Simulation summary

crystal & system & theory & remark & result \\
\hline
dissociation of adsorbed BH$_{2}$OC(CH$_{3}$)(CHC(CH$_{3}$)(O)) into acac* and BH$_{2}$* on Ru(10-15) & acac: acetylacetonate & harmonic transition-state theory on RPBE//rev-vdW-DF2 & - & log10 of the rate constant of the forward reaction in s⁻¹ at 200 °C 8.5; log10 of the rate constant of the forward reaction in s⁻¹ at 300 °C 9.5; log10 of the rate constant of the forward reaction in s⁻¹ at 400 °C 10.1; log10 k$_{b}$ (s⁻¹ per site, unit coverages) at 300 °C 2.7; log10 of the reactive sticking coefficient at 300 °C -0.1 \\
elementary step Mo(acac)2* + O* → Mo(CH$_{3}$C(O)CC(CH$_{3}$)O)(acac)* + OH* over Mo(110) & acac: acetylacetonate & harmonic transition-state theory on RPBE//rev-vdW-DF2 & the barrier may be too low, as DFT didn't follow the whole path & log10 of the forward rate constant in s⁻¹ at 200 °C, per site at unit coverages -5.0; log10 of the forward rate constant in s⁻¹ at 300 °C, per site at unit coverages -2.0; log10 of the forward rate constant in s⁻¹ at 400 °C, per site at unit coverages 0.1; log10 k$_{b}$ (s⁻¹ per site, unit coverages) at 300 °C 1.5 \\